Calculated properties

r²SCAN+SOC run on Ga2Cu2Y (space group I4/mmm), Y_Ga^0, 25-atom host supercell finished: density of electronic states g(E) within roughly 0.4 eV on either side of the Fermi level = 0.467 states/eV per atom
TM run on MgZn6S7 (space group R3m), neutral Zn vacancy (site 4 of 6), 42-atom cell (remark: doubtful: the moment doesn't fit the electron count, so bands are partly filled on this k-mesh) finished: total magnetic moment per cell = 0.979 μ_B, maximum atom-resolved spin moment = 0.168 μ_B
DFT (PBEsol) run on RbFeS2O8 (space group P-3), N substituting for O (4-fold site), 1 in 24 (remark: not the ground state) finished: total magnetic moment per cell = 16 μ_B, maximum atom-resolved spin moment = 3.928 μ_B
DFT (r2SCAN) run on In6P2As3Sb (space group C2) finished: a = 6.118 Å, lattice parameter b = 18.32 Å, c-axis lattice parameter = 6.116 Å